compound, space group, case, theory, remark, net spin moment of the cell [μB], largest spin moment on one atom [μB]
monoclinic ordered Sc0.375In0.375Ga0.25N, "P2/m, no. 10", "neutral vacancy on the Sc sublattice (site 2 of 2), 32-atom supercell", PBEsol, "doubtful: the moment doesn't fit the electron count, so bands are partly filled on this k-mesh", 0.603, 0.058
cubic AlFeMn2, "F-43m, no. 216", "neutral Mn-on-Fe antisite, 32-atom supercell", PBEsol, doubtful: a reported test of magnetic order or of stability may not show what is said of it, 7.197, 2.266